r2SCAN+D3(BJ) run on niobium(V) oxychloride (NbOCl3) (P-42_1m), uniaxial strain ∥ [100]: +1.2% finished: energy relative to the unstrained structure = 0.041 meV per atom, axial stress under uniaxial loading (tensile positive) = 0.161 GPa
PET-OMat-S (machine-learned potential) run on Fe3CoB4 (Pm), uniaxial strain ∥ [001]: -1% finished: energy relative to the unstrained structure = 0.703 meV per atom, axial stress under uniaxial loading (tensile positive) = -2.778 GPa
PET-OMAD-S (machine-learned potential) run on InGaAlAs3 (Imm2), +3% biaxial strain in (100), no Poisson relaxation finished: energy relative to the unstrained structure = 19.03 meV per atom, direction-averaged in-plane stress σ_ip (positive for tension) = 3.861 GPa
PET-OMAD-S (machine-learned potential) run on high-temperature tetragonal niobium oxide phosphate, +2.25% shear, axes [001] and [100] finished: energy relative to the unstrained structure = 0.752 meV per atom, shearing stress (τ) = 0.853 GPa
PET-MAD-S 1.6 (machine-learned potential) run on rock-salt BaS (Fm-3m), -1% uniaxial strain along [001] finished: energy relative to the unstrained structure = 0.998 meV per atom, axial stress under uniaxial loading (tensile positive) = -0.991 GPa
PET-OMat-S (machine-learned potential) run on Ti4CN3 (C2/m), -0.8% uniaxial strain along [100] finished: energy relative to the unstrained structure = 0.793 meV per atom, axial stress under uniaxial loading (tensile positive) = -3.253 GPa
DFT-r2SCAN run on NbW3C2N2 (Pmm2), under biaxial strain of +2% in the (001) plane (remark: doubtful) finished: energy relative to the unstrained structure = 21.67 meV per atom
DFT-PBE run on In3Ga4As3Sb4 (R3m), -1.5% uniaxial strain along [0001] finished: energy relative to the unstrained structure = 1.805 meV per atom, axial stress under uniaxial loading (tensile positive) = -1.285 GPa
PET-OMAD-S (machine-learned potential) run on Ta2ZnSn (Pmmm), under biaxial strain of +0.8% in the (001) plane finished: energy relative to the unstrained structure = 1.955 meV per atom, direction-averaged in-plane stress σ_ip (positive for tension) = 2.462 GPa
DFT-PBE run on Si2GeSn (P-4m2), +2.4% biaxial strain in the (001) plane finished: energy relative to the unstrained structure = 9.656 meV per atom, direction-averaged in-plane stress σ_ip (positive for tension) = 2.480 GPa
MACE-MPA-0 (machine-learned potential) run on manganese(II) selenide (MnSe) (I-4m2), under biaxial strain of -1% in the (110) plane (remark: doubtful) finished: energy relative to the unstrained structure = 0.700 meV per atom, direction-averaged in-plane stress σ_ip (positive for tension) = -0.416 GPa
r2SCAN+rVV10 run on lead dibromide (PbBr2) (Cmce), +3% biaxial strain in (001), no Poisson relaxation finished: energy relative to the unstrained structure = 7.302 meV per atom, direction-averaged in-plane stress σ_ip (positive for tension) = 1.072 GPa
PET-MAD-S 1.6 (machine-learned potential) run on Mg3Al2N4 (C2/c), uniaxial strain ∥ [001]: +1.5% finished: energy relative to the unstrained structure = 1.068 meV per atom, axial stress under uniaxial loading (tensile positive) = 2.141 GPa
MACE-MPA-0 (machine-learned potential) run on BaSrZrSnO6 (F-43m), +0.8% biaxial strain in the (001) plane finished: energy relative to the unstrained structure = 1.753 meV per atom, direction-averaged in-plane stress σ_ip (positive for tension) = 2.356 GPa
DFT-PBE run on Ge2Bi2Te5 (Cm), -1% biaxial strain in the (100) plane finished: energy relative to the unstrained structure = 1.765 meV per atom, direction-averaged in-plane stress σ_ip (positive for tension) = -0.836 GPa
SevenNet-l3i5 (machine-learned potential) run on NbReB (Fmmm), -1.5% uniaxial strain along [001] finished: energy relative to the unstrained structure = 2.307 meV per atom, axial stress under uniaxial loading (tensile positive) = -3.865 GPa
DFT-PBEsol run on xenotime-type scandium orthophosphate, uniaxial strain ∥ [110]: +0.75% finished: energy relative to the unstrained structure = 0.093 meV per atom, axial stress under uniaxial loading (tensile positive) = 0.845 GPa
rev-vdW-DF2 run on paraelectric LiNbO3 (R-3c), +3% biaxial strain in the (0001) plane finished: energy relative to the unstrained structure = 16.16 meV per atom, direction-averaged in-plane stress σ_ip (positive for tension) = 7.406 GPa
DFT-PBE run on Cr3FeSi4 (R3), under biaxial strain of +3.6% in the (0001) plane (remark: doubtful) finished: energy relative to the unstrained structure = 34.93 meV per atom
DFT (LDA) run on bismuth antimonide (BiSb) (R3m), uniaxial strain ∥ [0001]: +4.5% finished: energy relative to the unstrained structure = 6.587 meV per atom, axial stress under uniaxial loading (tensile positive) = 1.549 GPa
DFT-PBE run on K2PtH6 (Fm-3m), +2.4% biaxial strain in the (110) plane, other dimensions held finished: energy relative to the unstrained structure = 0.552 meV per atom, direction-averaged in-plane stress σ_ip (positive for tension) = 0.861 GPa
DFT (LDA) run on In4Ga2P3As3 (Cm), +3% biaxial strain in the (001) plane finished: energy relative to the unstrained structure = 18.00 meV per atom, direction-averaged in-plane stress σ_ip (positive for tension) = 3.868 GPa
rev-vdW-DF2 run on KLaRu2O6 (Amm2), under biaxial strain of +3% in the (001) plane finished: energy relative to the unstrained structure = 22.99 meV per atom, direction-averaged in-plane stress σ_ip (positive for tension) = 9.543 GPa
MACE-MPA-0 (machine-learned potential) run on Al3B4N6P (Imm2), +3% biaxial strain in (100), no Poisson relaxation finished: energy relative to the unstrained structure = 26.05 meV per atom, direction-averaged in-plane stress σ_ip (positive for tension) = 15.33 GPa
LAK run on Fe2Mn (I4/mmm), uniaxial strain ∥ [110]: -3% (remark: doubtful) finished: energy relative to the unstrained structure = -1.798 meV per atom, axial stress under uniaxial loading (tensile positive) = 1.082 GPa
DFT-PBEsol run on CoNiCu (Cm), uniaxial [010] strain of -3%, laterally clamped (remark: doubtful) finished: energy relative to the unstrained structure = 11.36 meV per atom
PW91 run on hexagonal WSi2 (P6222), +0.8% biaxial strain in the (0001) plane finished: energy relative to the unstrained structure = 2.034 meV per atom, direction-averaged in-plane stress σ_ip (positive for tension) = 2.945 GPa
CHGNet 0.3.0 (machine-learned potential) run on spinel cadmium indium oxide (Fd-3m), uniaxial strain ∥ [110]: +1.5% finished: energy relative to the unstrained structure = 0.925 meV per atom, axial stress under uniaxial loading (tensile positive) = 1.372 GPa
r2SCAN+rVV10 run on h-BN (P63/mmc), +3% uniaxial strain along [0001], other dimensions held finished: energy relative to the unstrained structure = 0.233 meV per atom, axial stress under uniaxial loading (tensile positive) = 0.998 GPa
MACE-MPA-0+D3(BJ) (machine-learned potential) run on AgLi3H8N4 (I-4), under biaxial strain of -1.5% in the (001) plane finished: energy relative to the unstrained structure = 0.685 meV per atom, direction-averaged in-plane stress σ_ip (positive for tension) = -0.852 GPa
DFT-PBE run on trimagnesium diphosphide (Mg3P2) (P-3m1), +1% biaxial strain in (0001), no Poisson relaxation (remark: doubtful: the cell isn't fully relaxed) finished: energy relative to the unstrained structure = 1.933 meV per atom, direction-averaged in-plane stress σ_ip (positive for tension) = 1.300 GPa
PET-OMAD-S+D3(BJ) (machine-learned potential) run on ZrPtS4 (C2/m), +0.8% uniaxial strain along [001] finished: energy relative to the unstrained structure = 0.312 meV per atom, axial stress under uniaxial loading (tensile positive) = 0.736 GPa